Calculated properties

WC run on ferroelectric LiNbO3 (R3c) finished: computed band gap = 3.28 eV [observed: optical gap = 3.78 eV (single crystal, indirect, non-reduced crystal, optical absorption)]
RPBE run on rhombohedral GeSb2Te4 (#160), isolated sheet, 2-layer (remark: doubtful) finished: electron affinity = 4.82 eV
DFT (PBE) run on rhombohedral WZrCB (#160), point defect W_i⁰, 28-atom supercell finished: largest shift of a host atom = 1.788 Å
rev-vdW-DF2 run on rhombohedral CdSnSSe (#160), isolated sheet, 4-layer (remark: doubtful) finished: electron affinity = 4.42 eV
PW91 run on wurtzite CdTe (P63mc), (10-10) surface, 16.2 Å film finished: ionization potential = 5.36 eV [observed: CdTe (F-43m): ionisation energy = 5.8 eV]
DFT (PBEsol) run on AlF3 (Pm-3m) finished: static permittivity = 4.7 [observed: AlF3 (R-3c): static permittivity = 6]
r2SCAN meta-GGA run on hexagonal MnSb (#194) finished: density of states within about 0.4 eV of the Fermi level = 0.419 states/eV per atom, spin polarisation near the Fermi level = 6.41 %, largest spin moment on one atom = 3.459 μB [observed: ordered moment = 3.3 μB (powder, for Mn, 293 K, form factor extrapolated to H = 0, neutron diffraction)]
DFT (PBEsol) run on triclinic ScLuGeSiO7 (#1) finished: volume = 12.4 Å³ per atom
DFT (PBE) run on SnZrTe4, point defect v_Sn⁰ in a sheet, 36-atom supercell finished: height between the outermost atoms = 4.285 Å, mean outward shift of the defect site's first shell of neighbours = -0.076 Å, largest shift of a host atom = 1.119 Å
optB88-vdW run on tetragonal ordered Hf0.5Ti0.5O2 (#119), (1 0 0) surface, 5.8 Å thick film (remark: doubtful: it includes the strain energy of another functional's geometry) finished: surface energy = 1.04 J/m²
WC run on ordered GaTe0.5Se0.5, point defect Sb_Te in a sheet, with 25% antimony and +0.5% equibiaxial strain in the sheet plane (remark: doubtful) finished: work function = 5.64 eV
DFT (PBE) run on Ta2PdS3Se3, point defect Bi_Se (site 1 of 3) in a sheet, 1 out of 9 (remark: doubtful) finished: work function = 5.29 eV